DFT results

Calculations on GaZn₂Mg (P4/mmm, #123) with DFT (r2SCAN) yield an intensity reflection coefficient at 450 nm of 87 %, an intensity reflection coefficient at 550 nm of 86 %, an intensity reflection coefficient at 633 nm of 82 % and an intensity reflection coefficient at 650 nm of 81 %.

With DFT (r2SCAN), we obtain for SrGe₂ (P6₃mc, #186) an intensity reflection coefficient at 450 nm of 49 %, an intensity reflection coefficient at 550 nm of 44 %, an intensity reflection coefficient at 633 nm of 45 % and an intensity reflection coefficient at 650 nm of 45 %.

Calculations on Ga₂CuMg₈ (C2/m, #12) with DFT (r2SCAN) yield an intensity reflection coefficient at 450 nm of 80 %, an intensity reflection coefficient at 550 nm of 77 %, an intensity reflection coefficient at 633 nm of 75 % and an intensity reflection coefficient at 650 nm of 75 %.

With DFT (r2SCAN), we obtain for Al₂Cu₂PtRhTi₂ (P4̄m2, #115) an intensity reflection coefficient at 450 nm of 40 %, an intensity reflection coefficient at 550 nm of 48 %, an intensity reflection coefficient at 633 nm of 56 % and an intensity reflection coefficient at 650 nm of 58 %.

With DFT (r2SCAN), we obtain for La₄B₂N₅ (C2/m, #12) an intensity reflection coefficient at 450 nm of 25 %, an intensity reflection coefficient at 550 nm of 24 %, an intensity reflection coefficient at 633 nm of 23 % and an intensity reflection coefficient at 650 nm of 22 %.

Calculations on Au₂Ag₃Ca₂ (C2/m, #12) with DFT (r2SCAN) yield an intensity reflection coefficient at 450 nm of 59 %, an intensity reflection coefficient at 550 nm of 62 %, an intensity reflection coefficient at 633 nm of 63 % and an intensity reflection coefficient at 650 nm of 65 %.

With r²SCAN+rVV10, we obtain for AgK₃Se₄ (Immm, #71) an intensity reflection coefficient at 450 nm of 17 %, an intensity reflection coefficient at 550 nm of 9 %, an intensity reflection coefficient at 633 nm of 15 % and an intensity reflection coefficient at 650 nm of 16 %.

With DFT (r2SCAN), we obtain for Ti4C2BiSb (P-6m2) an intensity reflection coefficient at 450 nm of 41 %, an intensity reflection coefficient at 550 nm of 50 %, an intensity reflection coefficient at 633 nm of 58 % and an intensity reflection coefficient at 650 nm of 58 %.

Calculations on hcp Rh (P63/mmc) with DFT (r2SCAN) yield an intensity reflection coefficient at 450 nm of 77 %, an intensity reflection coefficient at 550 nm of 77 %, an intensity reflection coefficient at 633 nm of 79 % and an intensity reflection coefficient at 650 nm of 78 %.

Calculations on Sc₆SbAs₃S₂ (C2/m, #12) with DFT (r2SCAN) yield an intensity reflection coefficient at 450 nm of 37 %, an intensity reflection coefficient at 550 nm of 34 %, an intensity reflection coefficient at 633 nm of 32 % and an intensity reflection coefficient at 650 nm of 32 %.

Calculations on In₃Cu₂Sr₂ (C2/m, #12) with DFT (r2SCAN) yield an intensity reflection coefficient at 450 nm of 53 %, an intensity reflection coefficient at 550 nm of 60 %, an intensity reflection coefficient at 633 nm of 67 % and an intensity reflection coefficient at 650 nm of 68 %.

With DFT (r2SCAN), we obtain for Cu₂Pt₉Nb (P4/mmm, #123) an intensity reflection coefficient at 450 nm of 64 %, an intensity reflection coefficient at 550 nm of 69 %, an intensity reflection coefficient at 633 nm of 70 % and an intensity reflection coefficient at 650 nm of 70 %.

With DFT (r2SCAN), we obtain for RhRuSrGe₂ (I4̄m2, #119) an intensity reflection coefficient at 450 nm of 44 %, an intensity reflection coefficient at 550 nm of 43 %, an intensity reflection coefficient at 633 nm of 45 % and an intensity reflection coefficient at 650 nm of 45 %.

With DFT (r2SCAN), we obtain for Pt₂Ca₂Sb (C2/c, #15) an intensity reflection coefficient at 450 nm of 44 %, an intensity reflection coefficient at 550 nm of 45 %, an intensity reflection coefficient at 633 nm of 45 % and an intensity reflection coefficient at 650 nm of 44 %.

Calculations on half-Heusler IrHfAs with DFT (r2SCAN) yield an intensity reflection coefficient at 450 nm of 45 %, an intensity reflection coefficient at 550 nm of 43 %, an intensity reflection coefficient at 633 nm of 40 % and an intensity reflection coefficient at 650 nm of 40 %.

Calculations on In₂Mg (C2/m, #12) with DFT (r2SCAN) yield an intensity reflection coefficient at 450 nm of 90 %, an intensity reflection coefficient at 550 nm of 90 %, an intensity reflection coefficient at 633 nm of 90 % and an intensity reflection coefficient at 650 nm of 90 %.

With DFT (r2SCAN), we obtain for In₂PdIr (P4/mmm, #123) an intensity reflection coefficient at 450 nm of 40 %, an intensity reflection coefficient at 550 nm of 41 %, an intensity reflection coefficient at 633 nm of 49 % and an intensity reflection coefficient at 650 nm of 51 %.

With DFT (r2SCAN), we obtain for Rh₅MgCa₂Si₂ (P4/mbm, #127) an intensity reflection coefficient at 450 nm of 47 %, an intensity reflection coefficient at 550 nm of 54 %, an intensity reflection coefficient at 633 nm of 58 % and an intensity reflection coefficient at 650 nm of 58 %.

With DFT (r2SCAN), we obtain for Zn₂BaGe₂ (I4/mmm, #139) an intensity reflection coefficient at 450 nm of 49 %, an intensity reflection coefficient at 550 nm of 56 %, an intensity reflection coefficient at 633 nm of 60 % and an intensity reflection coefficient at 650 nm of 62 %.

With DFT (r2SCAN), we obtain for ZrRh2Zn (P4/mmm) an intensity reflection coefficient at 450 nm of 59 %, an intensity reflection coefficient at 550 nm of 55 %, an intensity reflection coefficient at 633 nm of 55 % and an intensity reflection coefficient at 650 nm of 55 %.

With DFT (r2SCAN), we obtain for Ag₃Cu₂La₂ (C2/m, #12) an intensity reflection coefficient at 450 nm of 49 %, an intensity reflection coefficient at 550 nm of 57 %, an intensity reflection coefficient at 633 nm of 58 % and an intensity reflection coefficient at 650 nm of 59 %.

With DFT (r2SCAN), we obtain for Pt₃PdBa₂Ge₄ (P4̄m2, #115) an intensity reflection coefficient at 450 nm of 44 %, an intensity reflection coefficient at 550 nm of 54 %, an intensity reflection coefficient at 633 nm of 66 % and an intensity reflection coefficient at 650 nm of 67 %.

With DFT (r2SCAN), we obtain for InIrRhHf (I4̄m2, #119) an intensity reflection coefficient at 450 nm of 45 %, an intensity reflection coefficient at 550 nm of 47 %, an intensity reflection coefficient at 633 nm of 53 % and an intensity reflection coefficient at 650 nm of 55 %.

With DFT (r2SCAN), we obtain for Sr2Pt6BAs (I4mm) an intensity reflection coefficient at 450 nm of 55 %, an intensity reflection coefficient at 550 nm of 58 %, an intensity reflection coefficient at 633 nm of 58 % and an intensity reflection coefficient at 650 nm of 59 %.